{"formula": "Ba7Sn(BO3)6", "sg": "R-3", "xc": "DFT (r2SCAN)", "bulk modulus B_0 [GPa]": 68}
{"formula": "LaZn3As3", "sg": "R-3, no. 148", "xc": "DFT (r2SCAN)", "bulk modulus B_0 [GPa]": 63}
{"formula": "LiPtF6", "sg": "R-3, no. 148", "xc": "DFT (r2SCAN)", "bulk modulus B_0 [GPa]": 24}
{"formula": "Ba2CaCu2ZnO6", "sg": "P4/mmm, no. 123", "xc": "DFT (r2SCAN)", "bulk modulus B_0 [GPa]": 89}
{"formula": "Hg2SnSiAs4", "sg": "I-4, no. 82", "xc": "r²SCAN+rVV10", "bulk modulus B_0 [GPa]": 64}
{"formula": "Pt5Cu5B2", "sg": "F-43m, no. 216", "xc": "DFT (r2SCAN)", "bulk modulus B_0 [GPa]": 222}
{"formula": "TiRu6Si5", "sg": "Cmmm, no. 65", "xc": "DFT (r2SCAN)", "bulk modulus B_0 [GPa]": 275}
{"formula": "inverse weberite MnFeF5·2H2O", "xc": "r²SCAN+U", "bulk modulus B_0 [GPa]": 57}
{"formula": "Y2CSe", "sg": "R-3m, no. 166", "xc": "DFT (r2SCAN)", "bulk modulus B_0 [GPa]": 103}
{"formula": "Cs3MnI5", "sg": "I4/mcm, no. 140", "xc": "r²SCAN+U+rVV10", "bulk modulus B_0 [GPa]": 12}
{"formula": "Ti3Cu3C", "sg": "Fd-3m, no. 227", "xc": "DFT (r2SCAN)", "bulk modulus B_0 [GPa]": 172}
{"formula": "YZrSe3", "sg": "C2", "xc": "r²SCAN+rVV10", "bulk modulus B_0 [GPa]": 56}
{"formula": "AgAu2Sn4", "sg": "C2/m", "xc": "DFT (r2SCAN)", "bulk modulus B_0 [GPa]": 62}
{"formula": "BaY2S4", "sg": "Pnma", "xc": "r²SCAN+rVV10", "bulk modulus B_0 [GPa]": 66}
{"formula": "La2Ag2Zn", "sg": "C2/m", "xc": "DFT (r2SCAN)", "bulk modulus B_0 [GPa]": 54}
{"formula": "LaPt", "sg": "Pnma, no. 62", "xc": "DFT (r2SCAN)", "bulk modulus B_0 [GPa]": 90}
{"formula": "Rh4PtZn5", "sg": "P4/mmm, no. 123", "xc": "DFT (r2SCAN)", "bulk modulus B_0 [GPa]": 198}
{"formula": "La2MgCSb", "sg": "P4/mmm, no. 123", "xc": "DFT (r2SCAN)", "bulk modulus B_0 [GPa]": 71}
{"formula": "Y2TeSe", "sg": "R3m, no. 160", "xc": "r²SCAN+rVV10", "bulk modulus B_0 [GPa]": 76}
{"formula": "Sn(PO4)F", "sg": "Pnma, no. 62", "xc": "DFT (r2SCAN)", "bulk modulus B_0 [GPa]": 66}
{"formula": "NiP", "sg": "Cmc21", "xc": "DFT (r2SCAN)", "bulk modulus B_0 [GPa]": 173}
{"formula": "CaMoO3(SeO3)", "sg": "P-1", "xc": "DFT (r2SCAN)", "bulk modulus B_0 [GPa]": 72}
{"formula": "Y4Zn", "sg": "C2/m, no. 12", "xc": "DFT (r2SCAN)", "bulk modulus B_0 [GPa]": 45}
{"formula": "Cr3Si4", "sg": "I4/mmm, no. 139", "xc": "DFT (r2SCAN)", "bulk modulus B_0 [GPa]": 222}
{"formula": "Ba3OTe2", "sg": "Pnma", "xc": "r²SCAN+rVV10", "bulk modulus B_0 [GPa]": 32}
{"formula": "LaNi2Zn", "sg": "R-3m, no. 166", "xc": "DFT (r2SCAN)", "bulk modulus B_0 [GPa]": 87}
{"formula": "RuPtAl2", "sg": "P4/mmm", "xc": "DFT (r2SCAN)", "bulk modulus B_0 [GPa]": 217}
{"formula": "FeGaGe", "sg": "Fddd, no. 70", "xc": "DFT (r2SCAN)", "bulk modulus B_0 [GPa]": 84}
{"formula": "Ta4VRu5", "sg": "P4/mmm, no. 123", "xc": "DFT (r2SCAN)", "bulk modulus B_0 [GPa]": 261}
{"formula": "CaGaB3O7", "sg": "Cmme, no. 67", "xc": "DFT (r2SCAN)", "bulk modulus B_0 [GPa]": 193}
{"formula": "HfTi4Te10", "sg": "P-3m1, no. 164", "xc": "r²SCAN+rVV10", "bulk modulus B_0 [GPa]": 30}
{"formula": "Sr2IrSi3", "sg": "Fmmm, no. 69", "xc": "DFT (r2SCAN)", "bulk modulus B_0 [GPa]": 69}